At the r2SCAN+rVV10 on rescaled r2SCAN geometries level, the Ar–vacancy complex in Rh in Fm-3m (Ar coordinated by 12 Rh, vacancy formation energy included, referenced to Ar gas) (remark: not checked against measurements) shows a solution energy (without zero-point energy) of 7.06 eV and a solution energy (with zero-point energy from r2SCAN) of 7.09 eV.
According to HSE06 on r2SCAN geometries, Ga interstitial in a-Si4O5N2 (total charge +2, E_F halfway between the band edges, sample mean over cells with the metal at each cell's lowest-energy site) (remark: not checked against measurements; a learned potential made the glass; charge or spin leaves the guest in some cells) has a solution energy (against a free Ga atom) of 0.14 eV.
At the PBEsol on r2SCAN geometries level, Sn dissolved interstitially in amorphous silicon nitride SiN:H with 20% H (total charge +3, E_F halfway between the band edges, sample mean over cells with the metal at each cell's lowest-energy site) (remark: not checked against measurements; the glass is a bond-switching model; charge or spin leaves the guest in some cells; the guest binds to a flaw of the glass in some cells) shows a solution energy (against bulk Sn) of 5.05 eV and a solution energy (against a free Sn atom) of 1.48 eV.
According to r2SCAN, I trapped at a vacancy of Cu in CuAl2 in I4/mcm (I next to 3 Cu and 10 Al, one Al atom moved from its own site to a site of Cu, including the vacancy's formation, I taken from I2 gas, removed Cu referred to the pure element) (remark: not checked against measurements) has a solution energy (without zero-point energy) of 3.60 eV and a solution energy (with zero-point energy) of 3.61 eV.
According to HSE06 on r2SCAN geometries, Al interstitial in a-Si2N2O (in the 0 charge state, mean over the most stable site of each cell) (remark: not checked against measurements; a learned potential made the glass; charge or spin leaves the guest in some cells; the guest binds to a flaw of the glass in some cells; the glass settled further in some cells) has a solution energy (against a free Al atom) of -3.09 eV.
According to r2SCAN, Pb dissolved interstitially in a-SiCN:H with 39% H (total charge +1, E_F halfway between the band edges, sample mean over cells with the metal at each cell's lowest-energy site) (remark: not checked against measurements; the glass is a bond-switching model; charge or spin leaves the guest in some cells) has a solution energy (against bulk Pb) of 2.32 eV and a solution energy (against a free Pb atom) of -0.49 eV.
At the PBEsol on r2SCAN geometries level, Au on Ta's site in TaC in Fm-3m (remark: not checked against measurements) shows a solution energy (against bulk Au and bulk Ta) of 6.92 eV.
At the RPBE on r2SCAN geometries level, a molybdenum-for-ruthenium substitution (Mo_Ru) in Ru-Al compound RuAl in Pm-3m (chemical-potential range limited by precipitation of the pure elements or by vacancies forming spontaneously, without other compounds as competing phases) (remark: not checked against measurements) shows a solution energy (Ru-rich, Mo from bulk Mo) of 1.15 eV and a solution energy (Al-rich, Mo from bulk Mo) of -0.12 eV.